Computed values

According to HISS, Cd4ZnSSe4 (11-20) [R3m] (t_film = 6.3 Å) (remark: doubtful: it includes the strain energy of another functional's geometry) has a surface energy of 0.39 J/m².
At the MS1 level, GaAl3As2Sb2 (11-20) [P3m1] (t_film = 6.3 Å) (remark: doubtful: it includes the strain energy of another functional's geometry) shows a surface energy of 0.60 J/m².
According to r2SCAN meta-GGA, TiPdAl (10-10) [P63/mmc] (t_film = 15.4 Å) has a surface energy of 2.06 J/m².
According to GAM, Au6AgIn2 (100) [P42/mnm] (t_film = 17.8 Å) (remark: doubtful: it includes the strain energy of another functional's geometry) has a surface energy of 0.76 J/m².
According to HSE06 hybrid DFT, the (0001) surface of Mg2RuSn [P63/mmc] (8.6 Å film) (remark: doubtful: it includes the strain energy of another functional's geometry) has a surface energy of 0.91 J/m².
At the DFT-LDA level, the (001) surface of SrCa2Ir [Cmcm] (18.4 Å film) (remark: doubtful: it includes the strain energy of another functional's geometry) shows a surface energy of 0.58 J/m².
At the MACE-MPA-0+D3(BJ) (machine-learned potential) level, In3Al2NP4 (010) [Cm] (t_film = 5.9 Å) shows a surface energy of 0.96 J/m².
At the mBEEF level, Hf2CuGa (110) [Fm-3m] (t_film = 9.2 Å) (remark: doubtful: it includes the strain energy of another functional's geometry) shows a surface energy of 1.75 J/m².
At the rMS-RPBEl level, BaRhIn2 (001) [Cmcm] (t_film = 8.0 Å) (remark: doubtful: it includes the strain energy of another functional's geometry) shows a surface energy of 0.73 J/m².
At the AM05 level, HfZr3Sb2P2 (11-20) [P3m1] (t_film = 3.8 Å) (remark: doubtful: it includes the strain energy of another functional's geometry) shows a surface energy of 1.38 J/m².
At the DFT-LDA level, L12 Pu3Ga (311) (t_film = 6.7 Å) (remark: not the ground state) shows a surface energy of 1.66 J/m².
According to AM05, Na3NbSe4 (001) [I-43m] (t_film = 14.7 Å) (remark: doubtful: it includes the strain energy of another functional's geometry) has a surface energy of 0.19 J/m².